Computed values

Formula  Space group  System  Theory  Result
2H-AgGaO2  -  (0001) in-plane biaxial strain of -3.6%  PBE  average electron effective mass 0.30 mₑ
tetragonal HfVO4  I-4m2, no. 119  -  PBE  crystal density 6.451 g/cm3; mean distance to the closest neighbouring atom 1.969 Å; a-axis length 3.874 Å; cell length c 10.06 Å; average of the 6 shortest interatomic distances from the Hf site 2.069 Å